Simulation summary

Q: What does PBEsol give for Al4As3P (space group P-43m, #215)?
A: The effective mass of electrons is 0.30 mₑ.